Computed values

Within HSE06, NiAs-type VTe (P63/mmc, #194) is found to have a highest vibration at Γ, without the longitudinal shift, in HSE06 of 216 cm⁻¹, a strength of the strongest infrared line in HSE06 of 132 km/mol per formula unit, a strength per volume of all the infrared lines in HSE06 of 4.03 km/mol per Å³, a share of the strongest infrared line in the strength of all, in HSE06 of 70 % and a frequency of the strongest infrared line in HSE06 of 216 cm⁻¹.